Formula	Case	Method	Remark	Result
SiHCl3(a) → SiHCl2(a) + Cl(a) on Si-terminated TaSi2(10-12) predosed to a coverage of 6.5 I atoms/nm²	1.53 nm² cell	harmonic transition-state theory on r2SCAN+rVV10//rev-vdW-DF2	the same calculation in rev-vdW-DF2 missed its lab check on clean surfaces' barriers; the surface itself rearranges; an adsorbed state may be short-lived; the layer rearranges into a higher form than its reference, and a lower one may exist; the search may have missed a lower arrangement of the layer	log10 of the forward rate constant in s⁻¹ (200 °C) -22.5; log10 of the forward rate constant in s⁻¹ (300 °C) -16.5; log10 of the forward rate constant in s⁻¹ (400 °C) -12.3
Si3N4 on the polar planes of GaN	N atom (bonded to 2 H at 1.01 Å and 1 Si at 1.70 Å; bonded to the added H; 1.6 Å into the amorphous Si3N4 from the interface at the N face (000-1) of GaN) at interstitial H (charge +1; 1.9 Å into the amorphous Si3N4 from the interface at the N face (000-1) of GaN) in a stack	HSE06 ΔSCF	atoms' shifts narrowly missed their lab check; one small model of the interface	core-level N 1s binding-energy shift (relative to the same atom without the defect) 0.56 eV
aqueous etch step in which F⁻ breaks the Si-O bond of Si(OH)3-OH	1 further explicit water, etchant at 1 mol/L, associative path	ωB97M-V/SMD//B3LYP-D4	this method missed its lab check; with so few waters the separated reactants lie too high, so the etchant seems too reactive	electronic energy of the reactant complex relative to the separated reactants -62.4 kJ/mol; electronic energy of the first transition state relative to the separated reactants (Si-F forms) -46.7 kJ/mol; electronic energy of the intermediate relative to the separated reactants (adduct) -65.5 kJ/mol; electronic energy of the second transition state relative to the separated reactants (Si-O breaks and H transfer) -6.5 kJ/mol; electronic energy of the product complex relative to the separated reactants -51.4 kJ/mol
HF-promoted aqueous hydrolysis of SiCl2(OH)-Cl at the Si-Cl bond	3 further explicit waters, etchant at 1 mol/L, an alternative to the lowest path found, associative path	r2SCAN-D4/SMD//B3LYP-D4	this method missed its lab check	Gibbs energy barrier at 25 °C (largest rise from the reactants or any minimum reached first) 50.2 kJ/mol